DFT results

| Compound | Symmetry | System | Functional | Remark | Mean Fermi velocity [10⁵ m/s] |
|---|---|---|---|---|---|
| SrPtAuZn | R3m | on the lattice of SrPtCuZn | r2SCAN+SOC | doubtful | 6.798 |